DFT results

a C dangling bond (backed by three Si, a C adatom over a second-layer C) with added SH near the interface of SiO2 on the polar faces of 4H-SiC, 0.4 Å into the amorphous SiO2 from interface 1, the Si face, (0001), of 4H-SiC against SiO2 by TASK (remark: one site in one model; a lower structure may be missing; the passivant also bonds to other atoms; the defect moves or rebonds away from this site; a nearby site is lower; a lower state of another sort isn't counted; its depth differs with its charge; the same calculation in HSE06 missed its lab check) -> transition level above valence band of 4H-SiC (+1/0) 1.88 eV
carbon interstitial (C_i) in the vicinity of the Al₂O₃–4H-SiC(0001) interface, Al₂O₃/4H-SiC(0001̄) C-face interface 2, 0.5 Å into the amorphous Al₂O₃, neighbours 1 C, 3 Si at q = +2 and 2 Al, 1 C, 1 Si at q = -4 by hybrid DFT (HSE06) (remark: one site in one model; a metastable level; includes a wider rearrangement of the stack; its depth differs with its charge; this method missed its lab check) -> transition level above valence band of 4H-SiC (+2/+1) 1.13 eV, transition level below conduction band of 4H-SiC (+2/+1) 2.00 eV, transition level above valence band of amorphous Al2O3 (+2/+1) 3.54 eV, transition level below conduction band of amorphous Al2O3 (+2/+1) 1.90 eV, transition level above valence band of 4H-SiC (+1/0) 0.65 eV, transition level below conduction band of 4H-SiC (+1/0) 2.48 eV